1. Ir1 Si4 Ti3 (Pm), uniaxially strained by -3% along [001]: DFT (r2SCAN) density of electronic states g(E) within roughly 0.2 eV on either side of the Fermi level 0.473 states/eV per atom
2. Hf4Si3Ge (P2/m): DFT-PBEsol density of electronic states g(E) within roughly 0.2 eV on either side of the Fermi level 0.441 states/eV per atom
3. Pt1 Te1 (R-3m), under biaxial strain of +1.5% in the (0001) plane, other dimensions fixed: DFT (r2SCAN) density of electronic states g(E) within roughly 0.2 eV on either side of the Fermi level 0.465 states/eV per atom, average electron speed at the Fermi level 7.849 10⁵ m/s
4. LaFe3Sn2 (P6/mmm): DFT-PBE density of electronic states g(E) within roughly 0.2 eV on either side of the Fermi level 0.962 states/eV per atom, spin polarization around the Fermi energy -18.50 %, maximum site-projected spin moment 2.313 Bohr magnetons
5. A15 Ti3Sb, uniaxially strained by -2% along [110]: DFT-PBE density of electronic states g(E) within roughly 0.2 eV on either side of the Fermi level 1.669 states/eV per atom, E(ε) − E(0) 1.027 meV per atom, uniaxial tensile stress (negative in compression) -1.232 GPa
6. CoAgZn2 (P4/mmm), +1% biaxial strain in the (001) plane, other dimensions held: DFT-PBE (remark: doubtful) density of electronic states g(E) within roughly 0.2 eV on either side of the Fermi level 0.513 states/eV per atom
7. Cu1 Ni1 (Pmmn), under biaxial strain of +1.5% in the (001) plane, other dimensions fixed: PW91 density of electronic states g(E) within roughly 0.2 eV on either side of the Fermi level 0.976 states/eV per atom, average electron speed at the Fermi level 2.312 10⁵ m/s
8. Ge2 Mo1 Si2 W1 (Cm), ε_biax = -1.2% in the (010) plane: DFT-PBEsol density of electronic states g(E) within roughly 0.2 eV on either side of the Fermi level 0.128 states/eV per atom, E(ε) − E(0) 6.066 meV per atom, mean in-plane stress (negative in compression) -5.796 GPa
9. L12 PtCu3: vdW-DF-cx density of electronic states g(E) within roughly 0.2 eV on either side of the Fermi level 0.415 states/eV per atom
10. Bi1 Li1 Re1 Sb1 (I4/mmm): DFT-PBEsol density of electronic states g(E) within roughly 0.2 eV on either side of the Fermi level 0.731 states/eV per atom, spin polarization around the Fermi energy 3.74 %
11. TiNbRu2 (P4/mmm), -2.25% uniaxial strain along [110]: DFT-PBEsol density of electronic states g(E) within roughly 0.2 eV on either side of the Fermi level 0.785 states/eV per atom, average electron speed at the Fermi level 3.640 10⁵ m/s, E(ε) − E(0) 5.832 meV per atom, uniaxial tensile stress (negative in compression) -5.088 GPa
12. Hg2 Se2 Sn1 Te1 (I4/mmm): DFT (r2SCAN) density of electronic states g(E) within roughly 0.2 eV on either side of the Fermi level 0.267 states/eV per atom